Computed values

Task: estimate the r2SCAN with HSE06 band edges result for a vacant Ag site in kesterite Ag2ZnSiSe4 (site 2c at 0 0.5 0.25).
Answer: transition level above valence band (0/-1) 0.09 eV and transition level below conduction band (0/-1) 1.88 eV

Q: What does HSE06 give for interstitial Li in Th2O(PO4)2 in Cmce (remark: further charges may be stable)?
A: The transition level above valence band (+1/0) is 6.02 eV and the transition level below conduction band (+1/0) is 0.93 eV.

Q: What does HSE06 give for interstitial H in BaSn2O3 in C2/c?
A: The transition level above valence band (+1/-1) is 1.34 eV and the transition level below conduction band (+1/-1) is 0.38 eV.

Q: What does DD-RSH-CAM give for interstitial K in KErO2 in R-3m (remark: further charges may be stable; 4f levels left out)?
A: The transition level above valence band (+1/0) is 6.86 eV and the transition level below conduction band (+1/0) is 0.48 eV.